First-principles data

| compound | space group | case | theory | ε⊥ (normal to the (0001) plane) [%] |
|---|---|---|---|---|
| Pt3Pb2TeS | R3m | (0001) plane strained biaxially by -1.5% | PBE | 1.514 |